Simulation summary

[ωB97X-D3(BJ)] the gas-phase ligand exchange Ti(N(CH3)2)4 + Al(CH3)2Cl → Ti(N(CH3)2)3Cl + Al(N(CH3)2)(CH3)2: first reactant's reacting Ti–N bond length = 1.90 Å, Mayer's bond order for the reacting titanium-nitrogen bond in the first-listed reactant = 0.96, Hirshfeld partial charge on the Ti atom of the first reactant = 0.51 e, bond distance d(Al–Cl) (reactant 2, reacting bond) = 2.11 Å, Mayer bond order of the reacting Al-Cl bond in the second reactant = 1.14, Hirshfeld (stockholder) charge of aluminum in the second reactant = 0.58 e
[TASK] interstitial oxygen close to the interface of o-HfO2(100) with amorphous SiO2, a-SiO2, 0.5 Å from interface 1, neighbours 1 Hf + 1 O at q = +1, 1 Hf + 1 Si at q = -2 (remark: one site in one model; shallow levels aren't counted): lowest-energy charge state with the Fermi level at the valence-band maximum of orthorhombic HfO2 = 1 e, stable charge state (EF at CBM of orthorhombic HfO2) = -2 e
[rev-vdW-DF2//r²SCAN+rVV10] fluorine-terminated bixbyite-type In2O3(111) with a F surface density of 3.4 nm⁻², ligand transfer F* + Al(C2H5)3 → C2H5* + AlF(C2H5)2, which hands C2H5 to a top In atom (originally bonded to 3 O and 3 F), 1.78 nm² surface cell (remark: r2SCAN+rVV10 missed its lab check on barriers; a higher saddle may lie on the way; a lower path may exist; the barrier may be largely the molecule's release from another site): ETS − E_separated reactants = -0.41 eV, reverse barrier height referenced to the adsorbed products = 1.90 eV
[ωB97M-V/SMD//B3LYP-D4] aqueous cleavage of the Si-C bond of Si(OH)F2-CH2SiH3 (a cluster model of SiC or SiCO) by water (helped by ethylenediamine), associative alternative to the lowest reaction path identified, at 1 M etchant with 3 more explicit waters (remark: this method missed its lab check): Gibbs energy of activation at 25 °C taken as the largest increase from the reactants or any preceding minimum = 131.9 kJ mol⁻¹
[HISS] quartz (silicon(IV) oxide) [P3_221], hydrogen–vacancy defect pair (H_i–V_O), spin-polarized, total moment 0 μB at charge state +1 and 1 μB at charge state 0 (remark: one charge is never the lowest (negative U); such values missed their lab check): vertical defect-to-conduction-band transition energy, initial charge 0 = 6.10 eV, Eem for hole capture at q = 0 (vertical, if radiative) = 2.88 eV
[LAK on r²SCAN geometries] F-43m AlAs host with oxygen incorporated at 1.56% of the arsenic lattice positions (3.4×10²⁰ cm⁻³), neutral dopants in a periodic supercell, lattice constants fixed at the undoped r2SCAN values, 3m site symmetry, without SOC (remark: not checked against measurements): theoretical VBM-referenced mean energy of the in-gap impurity band (IB) for majority spin = 0.97 eV, theoretical onset of the in-gap majority-spin impurity band (VBM set to zero) = 0.80 eV, theoretical top of the majority-spin in-gap impurity band relative to the VBM = 1.02 eV, occupancy of the majority-spin in-gap impurity band = 100 %, fraction of the majority-spin in-gap impurity band localized on O = 12 %, contribution of the atoms neighboring O to the majority-spin in-gap impurity band = 37 %
[rev-vdW-DF2] clean Al(111), ordered monolayer of the amine C4H11N (R-NH2 → RNH2*, R = butyl), grafting density 4.84 molecules/nm², 1 per simulation cell (remark: not checked against measurements): bare-substrate work function = 4.30 eV
[harmonic transition-state theory on r²SCAN+rVV10//rev-vdW-DF2] reaction Si2H6* → 2 SiH3* on Co/Si-terminated CoSi(100) precovered with 0.6 iPr-dad per nm², 1.56 nm² cell, iPr-dad: 1,4-diisopropyl-1,4-diazabutadiene (remark: the same calculation in rev-vdW-DF2 missed its lab check on clean surfaces' barriers; the energy of spin polarization is rev-vdW-DF2's; the slab's lower magnetic state isn't used): 300 °C reverse rate constant per site at unit coverages, log10(k/s⁻¹) = -0.4
[rev-vdW-DF2//r²SCAN+rVV10] OH-terminated amorphous Ta2O5 (restructured, HCl uptake of 1.6 molecules nm⁻²), removal of one surface atom as H2O(g), 1.27 nm² surface cell (remark: not checked against measurements; an upper bound; one patch of a glass that a learned potential made; the starting surface has a lower form): energy required for removal at the least strongly held site found, any ligands being taken from the surface = 0.75 eV
[r²SCAN+rVV10] Nb adatom on free-standing O-doped 1H-WSe2 monolayer (one upper-face Se replaced by O), saddle-point geometry for through-sheet diffusion (remark: the highest hop lies on one face, not in the crossing): E_def of the sheet = 3.46 eV
[DD-PBE0 on HSE06 geometries] wurtzite GaN [P63mc], Sn on Ga's site next to a vacancy of Ga, charge 0, spin 1, about Cs symmetry, nucleus: Ga with 4 N at 1.88 to 1.97 Å, 3.86 Å from the atom with the most spin (remark: the isotropic part lacks core polarization): Fermi contact term for ⁶⁹Ga = -6.45 MHz, axial hyperfine coupling constant b of ⁶⁹Ga (with A∥ = a + 2b) = 0.17 MHz
[rev-vdW-DF2] Ni(Me-amd) adsorbed on Al-terminated Ni2Al3(10-11), Me-amd: N,N'-dimethylacetamidinate: net Bader charge of the adsorbate = -2.58 e, ΔΦ upon adsorption (1 adsorbate per 1.21 nm²) = -0.85 eV, highest unscaled harmonic adsorbate frequency ω_max = 3068 cm-1